In4NSbAs2 (space group Pm, #6) by HSE06 => calculated electronic band gap 0.0 eV